Q: What does DFT (PBEsol) give for SnInSb in P3m1 (on the lattice of AuSnSb)?
A: The ⟨dNN⟩ is 2.893 Å and the average In-site bond length (6 nearest neighbors) is 2.902 Å.

Task: estimate the r2SCAN meta-GGA result for HgAu2SiS2Se2 in C2 (on the lattice of Ag2HgSiS2Se2).
Answer: ⟨dNN⟩ 2.288 Å and average Au-site bond length (4 nearest neighbors) 2.672 Å

Q: What does r2SCAN meta-GGA give for LaCu4Pd in F-43m (on the lattice of LaPt4Pd)?
A: The ⟨dNN⟩ is 2.796 Å and the average Cu-site bond length (6 nearest neighbors) is 2.684 Å.

Task: estimate the r2SCAN meta-GGA result for Al2GaInP4 in P-42m (+2.4% uniaxial strain along [001], other dimensions held).
Answer: ⟨dNN⟩ 2.415 Å, minimum first-shell distance around In 2.534 Å and distance from indium to the furthest atom in its first coordination sphere 2.534 Å

Q: What does r2SCAN meta-GGA give for NiZn3 in I4/mmm (on the lattice of NiAu3)?
A: The ⟨dNN⟩ is 2.808 Å and the average Zn-site bond length (12 nearest neighbors) is 2.816 Å.

Q: What does r2SCAN meta-GGA give for Al2CuCo in P4/mmm (on the lattice of TiCuAl2)?
A: The ⟨dNN⟩ is 2.715 Å and the average Co-site bond length (12 nearest neighbors) is 2.735 Å.

Q: What does r2SCAN meta-GGA give for Co3Hf in Pm-3m (on the lattice of HfIr3)?
A: The ⟨dNN⟩ is 2.787 Å and the average Co-site bond length (12 nearest neighbors) is 2.787 Å.

Task: estimate the r2SCAN meta-GGA result for Ti2Zr2GeSi in P4mm (+2% biaxial strain in the (001) plane, other dimensions held).
Answer: ⟨dNN⟩ 2.752 Å, minimum first-shell distance around Ti 2.697 Å and distance from titanium to the furthest atom in its first coordination sphere 2.750 Å